DFT results

Q: What does r2SCAN+U give for monoclinic FeMg3O4 (space group C2/m)?
A: The valence-band separation E_v1 − E_v2 within the VBM spin channel is 0.71 eV.

Q: What does r2SCAN give for tetragonal ordered Hf0.25Zr0.75O2 (space group I-42m)?
A: The shear modulus G is 66.9 GPa, the Young's modulus is 180 GPa, the Poisson's ratio is 0.34, the D_calc is 7.14 g/cm³, the bulk modulus is 183 GPa and the elastic anisotropy index Aᵁ is 5.2.

Q: What does r2SCAN give for tetragonal Al4NiPt3Sr2 (space group P-4m2)?
A: The density of states at the Fermi energy is 0.49 per eV per atom.

Task: estimate the r2SCAN+U result for triclinic MgO12V5 (space group P1).
Answer: mean net atomic charge of Mg from Bader analysis 1.78 e, mean net atomic charge of V from Bader analysis 2.23 e and mean net atomic charge of O from Bader analysis -1.08 e

Task: estimate the r2SCAN result for monoclinic Ag5Mg2Zn5 (space group C2/m).
Answer: V/N 16.1 A^3/atom

Task: estimate the HSE06 result for monoclinic Cr2NpO8Pa (space group C2).
Answer: magnitude of the largest Cr magnetic moment within atomic spheres 2.43 μ_B, magnitude of the largest Np magnetic moment within atomic spheres 1.81 μ_B and magnitude of the largest O magnetic moment within atomic spheres 0.10 μ_B

Q: What does r2SCAN give for monoclinic La3Mg2Pd4 (space group C2/m)?
A: The plasma frequency is 2.91 eV, the rms Fermi velocity ⟨v_F²⟩^(1/2) is 3.44 ×10⁵ m/s, the ρ_0λ product is 21.8 ×10⁻¹⁶ Ω m², the lowest plasma frequency ω_p is 2.36 eV, the maximum Drude plasma frequency is 3.28 eV and the ρ × λ (best axis) is 18.7 ×10⁻¹⁶ Ω m².

Task: estimate the r2SCAN+rVV10 result for monoclinic CoNi3Te8 (space group C2/m).
Answer: NN Co–Te separation 2.54 Å and NN Ni–Te separation 2.56 Å

Q: What does r2SCAN give for monoclinic Ag2CoSc8 (space group Cm)?
A: The cobalt electric field gradient (V_zz) is -9.13 ×10²¹ V/m², the EFG asymmetry parameter η at the Co site is 0.58, the magnitude of the Co quadrupole coupling constant is 92.7 MHz, the highest NQR transition frequency for Co is 19.2 MHz, the silver electric field gradient (V_zz) is 6.41 ×10²¹ V/m² and the EFG asymmetry parameter η at the Ag site is 0.46.

Task: estimate the r2SCAN result for tetragonal Al5FeY (space group P4/mmm).
Answer: unscreened intraband plasma energy 2.70 eV, smallest principal Drude plasma energy ħω_p 2.64 eV, lowest bulk plasmon energy 15.74 eV, solar energy absorption of an opaque layer 43 %, luminous transmittance T_lum for a 10 nm thin film 21 % and width of the hyperbolic frequency range 0.00 eV

Q: What does r2SCAN give for BaAg5Sn2 (space group Immm)?
A: The barium electric field gradient (V_zz) is -4.65 ×10²¹ V/m², the EFG asymmetry parameter η at the Ba site is 0.62, the magnitude of the Ba quadrupole coupling constant is 26.5 MHz, the highest NQR transition frequency for Ba is 14.1 MHz, the tin electric field gradient (V_zz) is -9.32 ×10²¹ V/m² and the EFG asymmetry parameter η at the Sn site is 0.03.

Q: What does r2SCAN+rVV10 give for orthorhombic LaSe3Zr (space group Cmcm)?
A: The elastic constant C11 is 137 GPa, the elastic constant C12 is 56.8 GPa, the elastic constant C13 is 50.6 GPa, the elastic constant C22 is 101 GPa, the elastic constant C23 is 62.5 GPa and the elastic constant C33 is 156 GPa.

Q: What does r2SCAN give for tetragonal Ca2Pt4Sb3Sn (space group P-4m2)?
A: The reflectance (λ = 450 nm) is 37 %, the reflectance (λ = 550 nm) is 48 %, the reflectance (λ = 633 nm) is 52 % and the reflectance (λ = 650 nm) is 54 %.

Q: What does r2SCAN+rVV10 give for orthorhombic Se2Si?
A: The elastic constant C11 is 15.2 GPa, the elastic constant C12 is 11.1 GPa, the elastic constant C13 is -1.3 GPa, the elastic constant C22 is 13.5 GPa, the elastic constant C23 is 6.3 GPa and the elastic constant C33 is 102 GPa.

Task: estimate the r2SCAN result for YAu2ZnGa (space group I-4m2).
Answer: ρλ product along the least favorable axis 15.3 ×10⁻¹⁶ Ω m²

Task: estimate the r2SCAN result for tetragonal AgO2Y2 (space group I4/mmm).
Answer: magnitude of the O quadrupole coupling constant 0.638 MHz and highest NQR transition frequency for O 0.191 MHz

Task: estimate the r2SCAN result for monoclinic Ge2Rh (space group C2/m).
Answer: closest Ge–Ge contact distance 2.43 Å and NN Rh–Ge separation 2.48 Å

Q: What does r2SCAN+U give for Ba5Ho8Mn4O21 (space group I4/m)?
A: The valence-band separation E_v1 − E_v2 within the VBM spin channel is 0.00 eV.

Q: What does r2SCAN give for hexagonal InPdPr (space group P-62m)?
A: The shear modulus G is 25.2 GPa, the Young's modulus is 68.9 GPa, the Poisson's ratio is 0.36, the D_calc is 8.50 g/cm³, the bulk modulus is 84.9 GPa and the elastic anisotropy index Aᵁ is 1.5.

Task: estimate the r2SCAN result for monoclinic MnPd8Ta2 (space group C2/m).
Answer: NN Ta–Pd separation 2.64 Å and NN Mn–Pd separation 2.73 Å

Task: estimate the r2SCAN result for tetragonal ordered LaPt2Sn0.5Ge1.5 (space group P-4m2).
Answer: computed E_gap with SO coupling 0.00 eV

Task: estimate the r2SCAN+rVV10 result for monoclinic InPdTe4 (space group C2/m).
Answer: density of states at the Fermi energy 0.46 per eV per atom

Task: estimate the r2SCAN result for Sc2AuZn (space group Pmmn).
Answer: DOS at E_F with SOC 0.32 per eV per atom

Q: What does r2SCAN give for orthorhombic CdMgO4Sn (space group Imma)?
A: The conduction-band effective mass along c is 0.26 m_0, the electron effective mass along the b axis is 0.27 m_0 and the effective electron mass in the a direction is 0.28 m_0.

Task: estimate the r2SCAN+rVV10 result for triclinic C24H20Cd2Cl2N12O2 (space group P-1).
Answer: bulk modulus B 11 GPa

Q: What does r2SCAN+U+rVV10 give for orthorhombic Cl6Fe2Mn (space group Ibam)?
A: The NN Fe–Cl separation is 2.33 Å and the NN Mn–Cl separation is 2.37 Å.

Q: What does HSE06 give for monoclinic Ag2F6La (space group C2/m)?
A: The magnitude of the largest Ag magnetic moment within atomic spheres is 0.33 μ_B.

Task: estimate the r2SCAN result for orthorhombic Pd2Pt3Ti (space group Cmmm).
Answer: interband ε_2 averaged over 800–2500 nm 46

Q: What does r2SCAN+rVV10 give for orthorhombic Ba5FMg2Sb5 (space group Cmcm)?
A: The V/N is 34.1 A^3/atom.

Q: What does r2SCAN give for orthorhombic AlPd5Ti6 (space group Immm)?
A: The elastic constant C44 is 81.2 GPa, the elastic constant C55 is 88.8 GPa and the elastic constant C66 is 82.6 GPa.

Q: What does r2SCAN give for hexagonal Ba5Ga5Sn (space group P-6m2)?
A: The absorption cross section per unit volume of a small sphere in water from 400 to 700 nm is 14 μm²/μm³ and the absorption cross section per unit volume of a small sphere in water from 700 to 1350 nm is 4.8 μm²/μm³.

Task: estimate the r2SCAN result for rhombohedral Ca2HgO6Os (space group R3).
Answer: valence-band separation E_v1 − E_v2 within the VBM spin channel 0.03 eV